partially I-substituted Ge(111):H (one H per top Ge atom, 2.4 H nm⁻² exchanged for I), 1.25 nm² surface cell
functional: r2SCAN+rVV10
remark: this method missed its lab check on level shifts
highest occupied energy level of the slab with respect to vacuum: -5.15 eV
E$_{LUMO}$ − E$_{vac}$ of the slab: -4.35 eV

YRhGe (space group Pnma, No. 62), geometry optimized at the r²SCAN level, axis convention b < a < c
functional: r2SCAN + Boltzmann transport with a constant mean free path
remark: not checked against measurements
[ρ(B) − ρ(0)]/ρ(0) (orbital, B ⊥ J, mean of three axes, Bλ = 100 T nm): 0.67 %
[ρ(B) − ρ(0)]/ρ(0) (orbital, B ⊥ J, mean of three axes, Bλ = 1000 T nm): 22 %
relative resistivity change from orbital motion in a longitudinal magnetic field, averaged over three axes at Bℓ = 100 T nm: 0.34 %
relative resistivity change from orbital motion in a longitudinal magnetic field, averaged over three axes at Bℓ = 1000 T nm: 11 %

methyl-functionalized amorphous SiO$_{2}$ (model of SiOCH) with 2.8 Si-CH$_{3}$/nm² and 1.4 OH/nm², reaction [C2H3O2]* + Ru(EtCp)(NC4H4) → EtCp* + [C2H3O2]Ru(NC4H4) (Ru(EtCp)(NC4H4) = (ethylcyclopentadienyl)(pyrrolyl)ruthenium) at a full inhibitor layer of acetic acid (bound by AcOH + OH* → C2H3O2* + H2O; 0.7 per nm²), 1.45 nm² supercell
functional: HSE06-D3(BJ)//r2SCAN+rVV10
remark: not checked against measurements; one patch of a glass that a learned potential made; the slab may have a lower form
ΔE, separated reactants → separated products: 2.83 eV

an O vacancy with added H near the interface of amorphous Al2O3 on amorphous InGaZn4O7, 6.4 Å into the amorphous InGaZn4O7 from interface 1
functional: TASK
remark: one site in one model; the glass itself may hold the carrier; the passivant doesn't stay bonded at the defect; includes a wider rearrangement of the stack; the same calculation in HSE06 missed its lab check
defect level (+3/+1) above E$_{V}$ of a-InGaZn$_{4}$O$_{7}$: 1.29 eV

amorphous In-Ga oxide (In:Ga = 1:1), In atom (neighbours O at 2.12, 2.17, 2.18, 2.22 and 2.58 Å; nearest metal Ga at 3.30 Å; 1.95 Å from the defect) with the most spin in its sphere at an O vacancy (charge +1; the missing O was bonded to 2 In and 1 Ga; nearest metals In at 1.9 Å, In at 2.0 Å, Ga at 2.3 Å, Ga at 3.6 Å and Ga at 3.6 Å)
functional: r²SCAN
remark: a learned potential made the glass; this form is never the stable one in HSE06
l = 0 component of the spin population in the atom's PAW augmentation sphere: 0.114 electrons
n$_{p}$↑ − n$_{p}$↓ within the atomic PAW sphere: 0.059 electrons
l = 2 spin population in the atom's PAW augmentation sphere: 0.007 electrons

uncovered (110) face of tungsten, C atom (bonded to 3 H and C; one of 2 alike) of intact adsorbed 3-hexyne, adsorption density 0.88 nm⁻²
functional: RPBE ΔSCF on r2SCAN+rVV10 geometries
remark: not checked against measurements
core-level C 1s binding-energy shift (relative to C bonded to 3 H and C in gaseous hexyne, after adding the adsorbate-free surface's work function): -1.03 eV

layered hexagonal AlN alloyed with B (20.8% of the cation sublattice), flat layers imposed, no applied stress, one SQS realization with cell contents Al$_{38}$B$_{10}$N$_{48}$
functional: r2SCAN+rVV10
remark: not checked against measurements
unit-cell parameter a: 3.100 Å
unit-cell dimension along the c axis: 4.487 Å

SiH$_{4}$* + Cl* → SiH$_{3}$* + HCl* over Rh(111) at an Cl precoverage of 4.0 per nm², surface cell area 1.01 nm²
functional: harmonic transition-state theory on rev-vdW-DF2
remark: this method missed its lab check on clean surfaces' barriers; an adsorbed state may be short-lived; the saddle has no imaginary mode on a rigid slab; a lower path, on which other bonds change too, may exist; DFT didn't follow the whole path
log10 of the reverse rate coefficient in s⁻¹ per surface site at 300 °C, for unit coverages of the reacting species: 3.8